Calculated properties

With r²SCAN, we obtain for La3Mg7Zn4 (C2/m) a resistivity times mean free path along worst axis of 37.7 ×10⁻¹⁶ Ω m² and a spin polarisation of current of 7 %.
Calculations on BaCr2S3 (Cmcm) with r²SCAN yield an elastic constant (C11) of 60.6 GPa, an elastic constant (C12) of 28.3 GPa, an elastic constant (C13) of 29.3 GPa, an elastic constant (C22) of 40.9 GPa, an elastic constant (C23) of 22.0 GPa and an elastic constant (C33) of 89.5 GPa.